Computed values

compound	space group	functional	remark	top optical phonon [cm⁻¹]
AgSbS	Pnma, no. 62	PET-MAD-S 1.6 (machine-learned potential)	without LO-TO splitting	337
Ti2V2W3	R-3m, no. 166	PET-OMat-S (machine-learned potential)	without LO-TO splitting	256
Au6AgSn8	R-3, no. 148	PET-OMat-S (machine-learned potential)	without LO-TO splitting	142
CaPdAuAg	I-4m2, no. 119	PET-OMat-S (machine-learned potential)	without LO-TO splitting	217
Ba3Pd2Cu2	C2/m, no. 12	PET-OMat-S (machine-learned potential)	without LO-TO splitting	147
SnHfSe3	P2_1/m, no. 11	rVV10	without LO-TO splitting	190
ScIrSn	P-62m, no. 189	PET-MAD-S 1.6 (machine-learned potential)	without LO-TO splitting	249
PtAg2Cu3	R3m, no. 160	DFT (PBEsol)	without LO-TO splitting	248
Ti2Ni2AlBi	I-42d, no. 122	r2SCAN meta-GGA	without LO-TO splitting	356
La4Te3S	R-3m	PET-OMat-S (machine-learned potential)	without LO-TO splitting	240
Zr2TiSnTe8	P2/m, no. 10	rVV10	without LO-TO splitting	215
VIr5	Cmmm	MACE-MPA-0 (machine-learned potential)	without LO-TO splitting	208
Y3PdZn3Ge2	P-62m, no. 189	DFT (PBEsol)	without LO-TO splitting	220
Sc6NiGa5	Cmmm, no. 65	PET-OMat-S (machine-learned potential)	without LO-TO splitting	264
CaLaPd4Ge2	P-6m2, no. 187	PET-OMat-S (machine-learned potential)	without LO-TO splitting	196
Hf4TiSSe9	Cm, no. 8	PET-OMAD-S+D3(BJ) (machine-learned potential)	without LO-TO splitting	316
Sc3Ru2IrAl3	P-62m, no. 189	PET-OMat-S (machine-learned potential)	without LO-TO splitting	364
SrIn2SnO6	R-3, no. 148	DFT (PBEsol)	without LO-TO splitting	556
Hf3TiS4Se4	Cm, no. 8	rVV10	without LO-TO splitting	317
MnRuCoSn	F-43m, no. 216	MACE-MPA-0 (machine-learned potential)	without LO-TO splitting	209
ZnInSn	F-43m	MACE-MPA-0 (machine-learned potential)	without LO-TO splitting	110
Fe2PtAu	P4/mmm, no. 123	DFT (PBEsol)	without LO-TO splitting	248
In2Ga3P4As	Imm2	MACE-MPA-0 (machine-learned potential)	without LO-TO splitting	344
La3Ag3In	P-1, no. 2	SevenNet-0 (machine-learned potential)	without LO-TO splitting	129